crystal; symmetry; functional; E_form [eV atom⁻¹]
K2Ta2P3Cl3; Amm2; DFT-PBE; -0.52